Q: What does SG4 give for Al3 As4 In3 Sb2 (P3m1) ((112̄0) biaxial strain, ε = -3%)?
A: The strain energy per atom is 17.31 meV atom⁻¹ and the mean in-plane normal stress in the tension-positive convention is -3.360 GPa.

Task: estimate the MACE-MPA-0+D3(BJ) (machine-learned potential) result for ordered Sn₀.₅Ge₀.₅ (P3m1) ((112̄0) biaxial strain, ε = +0.75%).
Answer: strain energy per atom 0.985 meV atom⁻¹ and mean in-plane normal stress in the tension-positive convention 0.744 GPa

Task: estimate the DFT-LDA result for Sb4 Se3 (R3̄m) (-2% strain applied along the [11̄00] axis).
Answer: strain energy per atom 1.869 meV atom⁻¹ and tension-positive uniaxial stress -1.089 GPa

Task: estimate the GFN1-xTB (tight binding) result for ordered Sn₀.₂₅Si₀.₇₅ (P3m1) (-2% strain applied along the [0001] axis).
Answer: strain energy per atom 3.961 meV atom⁻¹ and tension-positive uniaxial stress -2.674 GPa

Q: What does DFT (PBEsol) give for S3 Te4 Zn7 (Imm2) (+1.5% shear, axes [001] and [100])?
A: The strain energy per atom is 0.615 meV atom⁻¹ and the τ_shear is 0.550 GPa.

Task: estimate the PET-OMAD-S (machine-learned potential) result for K1 Na2 P1 (Pmmn) (ε_biax = +1.5% in the (001) plane, all other strains zero).
Answer: strain energy per atom 1.699 meV atom⁻¹ and mean in-plane normal stress in the tension-positive convention 0.623 GPa

Q: What does PET-OMat-S+D3(BJ) (machine-learned potential) give for zinc metagermanate (Amm2) (+2.4% strain applied along the [010] axis)?
A: The strain energy per atom is 4.938 meV atom⁻¹ and the tension-positive uniaxial stress is 4.562 GPa.

Task: estimate the DFT (PBEsol) result for gurimite (barium orthovanadate) (ε_biax = -1.5% in the (0001) plane, all other strains zero).
Answer: strain energy per atom 3.751 meV atom⁻¹ and mean in-plane normal stress in the tension-positive convention -2.696 GPa

Task: estimate the SevenNet-0+D3(BJ) (machine-learned potential) result for ordered Sn₀.₅Si₀.₁₂₅Ge₀.₃₇₅ (Cm) (+1% strain applied along the [001] axis).
Answer: strain energy per atom 0.329 meV atom⁻¹ and tension-positive uniaxial stress 0.365 GPa

Q: What does GAM give for Ga5Al2As4Sb3 (R3m) (-1.5% biaxial strain in the (10-10) plane)?
A: The strain energy per atom is 4.251 meV atom⁻¹ and the mean in-plane normal stress in the tension-positive convention is -1.637 GPa.

Q: What does PET-OMAD-S (machine-learned potential) give for CdInPSe (R3m) (-3% uniaxial strain along [0001])?
A: The strain energy per atom is 6.301 meV atom⁻¹ and the tension-positive uniaxial stress is -2.492 GPa.

Task: estimate the r2SCAN meta-GGA result for LaLuNb2O8 (Cm) (+1% biaxial strain in the (001) plane).
Answer: strain energy per atom 1.998 meV atom⁻¹ and mean in-plane normal stress in the tension-positive convention 2.397 GPa

Q: What does SevenNet-0 (machine-learned potential) give for Br6 Ca1 In2 Pb1 (R3) (-3% strain applied along the [0001] axis)?
A: The strain energy per atom is 1.172 meV atom⁻¹ and the tension-positive uniaxial stress is -0.332 GPa.

Q: What does r2SCAN+D3(BJ) give for Ba2 O6 Se1 Zn1 (Fm3̄m) ((001) biaxial strain, ε = +2.4%)?
A: The strain energy per atom is 4.217 meV atom⁻¹ and the mean in-plane normal stress in the tension-positive convention is 2.130 GPa.

Task: estimate the r2SCAN meta-GGA result for wurtzite aluminum nitride (P6₃mc) (+1.5% shear, axes [0001] and [11̄00]).
Answer: strain energy per atom 0.901 meV atom⁻¹ and τ_shear 1.859 GPa

Q: What does DFT (PBEsol) give for magnesium pyrovanadate (P1̄) (ε_biax = -3% in the (010) plane, all other strains zero)?
A: The strain energy per atom is 14.60 meV atom⁻¹ and the mean in-plane normal stress in the tension-positive convention is -6.484 GPa.